HgMnRb<sub>2</sub>Cl<sub>6</sub> in I4/mmm, #139
functional: DFT-r2SCAN
remark: not the ground state
largest spin moment on one atom: 4.504 μB

AlTiLa<sub>3</sub>S<sub>7</sub> in P6<sub>3</sub>, #173, selenium substituting for sulfur (site 3 of 3), substituted fraction x = 1/14
functional: DFT-PBEsol
density of states within about 0.4 eV of the Fermi level: 0.303 states/eV per atom
spin polarisation near the Fermi level: 47.91 %
net spin moment of the cell: 3.168 μB
largest spin moment on one atom: 0.889 μB